Simulation summary

At the DFT-HSE06 level, a neutral Se-on-Hg antisite defect (Se$_{\mathrm{Hg}}$) (next to 4 Te) in trigonal ZnHg$_{2}$SeTe$_{2}$ (space group P3m1) (24 atoms/cell) shows a computed max. energy gap near E$_{F}$ of 0.405 eV, a computed highest occupied to lowest unoccupied eigenvalue gap of 0.405 eV, a net μ$_{spin}$ per cell of 2 Bohr magnetons and a maximum local spin moment of 0.586 Bohr magnetons.
At the HISS level, a neutral Sr vacancy defect (v$_{\mathrm{Sr}}$) in tetragonal InPd$_{2}$SrSi (space group P4/nmm) (30 atoms/cell) shows a DOS within ~0.4 eV of E$_{F}$ of 0.401 states/eV per atom.
At the DFT-HSE06 level, tetragonal Pd$_{3}$ScYMg (space group I4/mmm) shows a Debye temperature from elastic constants of 277.2 K.
According to HISS, a neutral Te vacancy defect (v$_{\mathrm{Te}}$) in a sheet of PtTeCl$_{2}$ (32 atoms/cell) has a computed max. energy gap near E$_{F}$ of 2.748 eV and a computed highest occupied to lowest unoccupied eigenvalue gap of 2.748 eV.
According to DFT-PBEsol, a Ga-for-Zn substitution (Ga$_{\mathrm{Zn}}$) in hexagonal TiZnO$_{3}$ (1/8 substitution) has a net μ$_{spin}$ per cell of 1 Bohr magnetons and a maximum local spin moment of 0.099 Bohr magnetons.
According to LC-ωPBE, a Li-for-Cu substitution (Li$_{\mathrm{Cu}}$) (site 2 of 2) in orthorhombic Ta$_{2}$CuO$_{6}$ (space group Immm) (1/4 substitution) has a computed highest occupied to lowest unoccupied eigenvalue gap of 6.611 eV, a net μ$_{spin}$ per cell of 2 Bohr magnetons and a maximum local spin moment of 0.755 Bohr magnetons.
At the WC level, Cl substituting for N in wurtzite GaN (space group P63mc) (5.56% Cl) shows a net μ$_{spin}$ per cell of 0.000 Bohr magnetons and a maximum local spin moment of 0.000 Bohr magnetons.
According to DFT-HSE06, the (010) face of orthorhombic SnCuScSe$_{2}$Te (space group Cmcm) (13.4 Å thick film) has a conduction band minimum below the vacuum level of 3.80 eV.
At the DFT-r2SCAN level, W9SnPt17 (space group Imm2) shows a DOS within ~0.4 eV of E$_{F}$ of 0.528 states/eV per atom.
According to DFT-PBEsol, rhombohedral In$_{6}$Ag$_{3}$Au$_{3}$Ni$_{2}$Cu (space group R3) has a formation energy of -0.07 eV per atom.
At the EAM (force field) level, the (10$\bar{1}$1) face of rhombohedral AgPt$_{4}$ (space group R$\bar{3}$m) (9.5 Å thick film) shows a surface energy per unit area of 2.18 J/m².
At the DFT-HSE06 level, the (11$\bar{2}$0) face of hexagonal PdVS$_{2}$ (space group P$\bar{6}$m2) (9.2 Å thick film) shows a DOS within ~0.2 eV of E$_{F}$ of 0.401 states/eV per atom.
At the r²SCAN+D3(BJ) level, monoclinic AlSc$_{2}$N$_{3}$ (space group P2$_{1}$/m) shows a computed band-gap energy of 0.80 eV.
According to DFT-HSE06, orthorhombic Cd$_{3}$Mg$_{2}$Se$_{2}$Te$_{3}$ (space group Imm2) has a V/N of 31.9 Å³/atom.
At the DFT-PBEsol level, a Ga-for-Si substitution (Ga$_{\mathrm{Si}}$) in orthorhombic Ni$_{2}$USi$_{2}$ (space group Fmmm) (1/12 substitution) shows a DOS within ~0.4 eV of E$_{F}$ of 1.568 states/eV per atom, a spin polarization P close to the Fermi level of 0.62 %, a net μ$_{spin}$ per cell of 0.286 Bohr magnetons and a maximum local spin moment of 1.585 Bohr magnetons.
At the HISS level, an I-for-At substitution (I$_{\mathrm{At}}$) (site 3 of 3) in monoclinic TaAt$_{4}$ (space group C2/m) (1/24 substitution) shows a computed max. energy gap near E$_{F}$ of 0.958 eV and a computed highest occupied to lowest unoccupied eigenvalue gap of 0.958 eV.
According to OFR2, a neutral Al vacancy defect (v$_{\mathrm{Al}}$) in tetragonal AlFeLa$_{2}$O$_{6}$ (space group I4/m) (40 atoms/cell) (remark: not the ground state) has a net μ$_{spin}$ per cell of 9 Bohr magnetons and a maximum local spin moment of 1.937 Bohr magnetons.
At the MS-PBEl level, the (110) surface of InGaSb2 (space group I-42d) (11.2 Å film) (remark: doubtful: it includes the strain energy of another functional's geometry) shows a surface energy per unit area of 0.44 J/m².
At the DFT-r2SCAN level, rhombohedral Al$_{4}$CdSb$_{4}$S (space group R3m) shows a unit cell dimension a of 4.345 Å and a lattice constant c of 52.73 Å.
At the DFT-r2SCAN level, Hf3Al2 (space group P42/mnm) shows a unit cell dimension a of 7.540 Å, a lattice constant c of 6.887 Å, a crystal density of 9.999 g/cm³, an avg. NN distance r$_{NN}$ of 2.745 Å and a shortest interatomic distance d$_{min}$ of 2.587 Å. In the lab, it shows a = 7.535, c = 6.906 Å (Zr3Al2 type) and a density of 9.941 g/cm³ (X-ray).
According to mBEEF, orthorhombic SiSe$_{2}$ has a computed max. energy gap near E$_{F}$ of 2.403 eV and a computed highest occupied to lowest unoccupied eigenvalue gap of 2.403 eV. When SiSe2 (phase not stated) is measured, the band gap is 2.4 eV.
According to PBEsol+SOC, cubic NpB$_{12}$ (space group Fm$\bar{3}$m) (remark: doubtful) has a DOS within ~0.4 eV of E$_{F}$ of 0.385 states/eV per atom and a maximum local spin moment of 0.002 Bohr magnetons.
According to DFT-r2SCAN, the (100) face of monoclinic Al$_{2}$V$_{5}$ (space group C2/m) (13.7 Å thick film) has an avg. NN distance r$_{NN}$ of 2.533 Å, a height difference between the highest and lowest nuclei in the film of 12.40 Å and a shortest interatomic distance d$_{min}$ of 2.425 Å.
According to r²SCAN+D3(BJ), monoclinic Zn$_{2}$Fr$_{2}$Te$_{3}$ (space group C2/m) (remark: doubtful) has a m$_{h}$* (harmonic average over directions) of 0.838 m₀.
According to DFT-PBEsol, Zn substituting for Pd in ErPdCu4 (space group F-43m) (1 in 4) (remark: doubtful: the cells may be in different spin or electronic states, so their differences needn't come from the stated change) has a DOS within ~0.4 eV of E$_{F}$ of 1.116 states/eV per atom, a spin polarization P close to the Fermi level of -58.78 %, a net μ$_{spin}$ per cell of 10.87 Bohr magnetons and a maximum local spin moment of 2.640 Bohr magnetons.
At the DD-r²SCANH level, trigonal TlCdCsCl$_{6}$ (space group P312) shows a computed max. energy gap near E$_{F}$ of 5.632 eV and a computed highest occupied to lowest unoccupied eigenvalue gap of 5.632 eV.
At the DFT-r2SCAN level, a neutral W vacancy defect (Va$_{\mathrm{W}}$) (site 1 of 2) in orthorhombic VTiW$_{2}$O$_{8}$ (space group Imm2) (36-atom supercell, elemental reference states) (remark: doubtful: the cells may be in different spin or electronic states, so their differences needn't come from the stated change) shows a formation energy E$_{f}$ of 0.01 eV.
At the DFT-HSE06 level, a Li-for-Cu substitution (Li$_{\mathrm{Cu}}$) (site 1 of 3) in gamma-MoCuO$_{4}$ (1/6 substitution) (remark: doubtful: the run may have ended in a false, metastable or unconverged electronic or spin state) shows a computed max. energy gap near E$_{F}$ of 1.876 eV, a computed highest occupied to lowest unoccupied eigenvalue gap of 1.876 eV and a net μ$_{spin}$ per cell of 2 Bohr magnetons.
According to r²SCAN+SOC, a Na-for-Li substitution (Na$_{\mathrm{Li}}$) in trigonal CuLi$_{2}$As (space group P$\bar{3}$m1) (1/36 substitution) has a DOS within ~0.4 eV of E$_{F}$ of 0.061 states/eV per atom.
At the r²SCAN+SOC level, As substituting for P (site 2 of 2) in ZrP (space group R3m) (1 in 14) shows a DOS within ~0.4 eV of E$_{F}$ of 0.278 states/eV per atom.
According to N12, the (11$\bar{2}$0) face of hexagonal PtLaAs (space group P$\bar{6}$m2) (6.5 Å thick film) has a DOS within ~0.2 eV of E$_{F}$ of 0.456 states/eV per atom.
At the r²SCAN+D4 level, a Sb-for-Se substitution (Sb$_{\mathrm{Se}}$) in rhombohedral Hg$_{3}$CdSeTe$_{3}$ (space group R3m) (1/4 substitution) shows a substitution energy E$_{sub}$ of 1.21 eV.